First-principles data

According to DFT (r2SCAN), Zn substituting for Co in V3Co (space group Pm-3n) (1 in 8) has a substitutional energy of 0.83 eV.
At the DFT (r2SCAN) level, a neutral native phosphorus interstitial in Ga8P7As (space group No. 42) (32-atom cell, μi = μi(pure element)) (remark: doubtful) shows an E_f of 3.98 eV.
At the rVV10 level, a neutral niobium-on-zirconium antisite in NbTaZr2Te8 (space group No. 164) (36 atoms per supercell) shows a density of states within about 0.4 eV of the Fermi energy of 0.577 states/eV per atom.
According to OFR2, OsRuK2O2Cl8 (space group No. 2) (remark: doubtful: it includes the strain energy of another functional's geometry) has an E_mix (ref. KOsOCl4 and KRuOCl4, both C2/m) of -12.11 meV/atom.
According to DFT-PBEsol, a neutral tantalum monovacancy in Co5Ta4Sb5 (space group No. 82) (28 atoms per supercell) has a M_tot per cell of 1 μB and a largest local magnetic moment (spin contribution) of 0.406 μB.
According to DFT (r2SCAN), the (11-20) face of Pd2MgSr (space group No. 166) (d_slab = 6.8 Å) has a density of states within about 0.2 eV of the Fermi energy of 0.482 states/eV per atom.
At the DFT-PBEsol level, the (010) face of In2PSb (space group No. 11) (d_slab = 11.0 Å) shows a work function of 4.22 eV.
At the DFT (LDA) level, molybdenum at the vanadium position (site 1 of 9) in V9Te8 (space group No. 1) (site fraction 1/18) shows a density of states within about 0.4 eV of the Fermi energy of 0.706 states/eV per atom.
At the DFT (r2SCAN) level, a neutral O vacancy (next to 4 Mg and 2 Ni) in Mg5Ni3O8 (space group R-3m) (32-atom cell, from the pure elements) shows an E_f of 6.23 eV.
According to PET-OMat-S (machine-learned potential), Rh2LaSi2N (space group No. 139) has a lowest zone-centre optic mode frequency (negative when imaginary) of 97.13 cm⁻¹.
At the r2SCAN+D3(BJ) level, a sheet of HfZr2S3Se3 (space group Cm) (2 layers) (remark: doubtful) shows a CBM depth below vacuum of 5.09 eV.
At the DFT (r2SCAN) level, As substituting for Ge in Mg2YCu2Ge2 (space group R-3m) (1 in 14) shows a density of states within about 0.4 eV of the Fermi energy of 0.202 states/eV per atom.
According to PET-OMat-S (machine-learned potential), the (100) face of CdLiCsTe2 (space group No. 119) (d_slab = 9.2 Å) has a γ_surf of 0.25 J m-2.
According to rMS-RPBEl, the (010) face of Sn2HfSiO8 (space group No. 71) (d_slab = 9.8 Å) has a CBM depth below vacuum of 4.99 eV.
According to DFT-PBEsol, the (001) surface of YPo (space group Fm-3m) (15.6 Å film) has a γ_surf of 0.21 J m-2.
According to hybrid DFT (HSE06), the (010) face of AuBaSbTe3 (space group No. 11) (d_slab = 8.9 Å) has a CBM depth below vacuum of 3.40 eV.
At the rVV10 level, silicon at the arsenic position in AsSBr (space group No. 11) (site fraction 1/8) shows a M_tot per cell of 1 μB and a largest local magnetic moment (spin contribution) of 0.256 μB.
According to optPBE-vdW, the (110) surface of WCo3Al2 (space group P4/mmm) (3.9 Å film) has a density of states within about 0.2 eV of the Fermi energy of 0.946 states/eV per atom, a spin polarization ratio near the Fermi energy of -25.05 % and a largest local magnetic moment (spin contribution) of 1.319 μB.
According to DD-RSH-CAM, nitrogen at the oxygen position (site 4 of 6) in MgO (space group No. 156) (site fraction 1/24) has a calculated HOMO-LUMO energy gap ΔEHL of 4.994 eV, a M_tot per cell of 1 μB and a largest local magnetic moment (spin contribution) of 0.712 μB.
According to hybrid DFT (HSE06), SrCuMnSe3 (space group Cmcm) (remark: doubtful: it includes the strain energy of another functional's geometry) has a ΔEf of -1.08 eV/atom.
According to DFT (r2SCAN), a neutral hydrogen monovacancy in monoclinic NaOH (space group No. 11) (24 atoms per supercell) has a calculated largest energy gap near the Fermi level of 2.331 eV and a calculated HOMO-LUMO energy gap ΔEHL of 1.352 eV.
According to hybrid DFT (HSE06), P substituting for N (next to 4 Al and 2 In) in Sc2InAl3N6 (space group Pmm2) (1 in 24) has a calculated largest energy gap near the Fermi level of 2.078 eV and a calculated HOMO-LUMO energy gap ΔEHL of 2.078 eV.
At the DFT-PBEsol level, the (100) surface of Cd2SnSiAs4 (space group I-4) (9.0 Å film) shows a γ_surf of 0.68 J m-2.
At the hybrid DFT (HSE06) level, ZrSnTe4 (space group Imma) shows a calculated band gap Eg of 0.00 eV.